Within optB88-vdW//r2SCAN+rVV10, the reaction W(CO)6 → W(CO)5* + CO* at a full inhibitor layer of aniline (bound by aniline → C6H6N* + ½ H2; 4.5 per nm²) on pristine (100) surface of TiN (in-plane cell area 1.78 nm²) (remark: not checked against measurements) is found to have a ΔE_rxn (separated reactants → adsorbed products) of 0.80 eV.

Within r2SCAN+rVV10, the reaction O-H* + Hf(NMe2)4 → O-Hf(NMe2)3* + HNMe2 (Hf(NMe2)4 = tetrakis(dimethylamido)hafnium) at a full inhibitor layer of pinacolborane (bound by HBpin + H* → BC6H12O2* + H2; 3.3 per nm²), less one molecule per cell, on a-HfO2 slab with 6.7 surface OH per nm² (in-plane cell area 1.19 nm²) (remark: not checked against measurements; a surface atom is drawn up, over an unknown barrier; one patch of a glass that a learned potential made) is found to have a ΔE_rxn (separated reactants → adsorbed products) of 1.19 eV.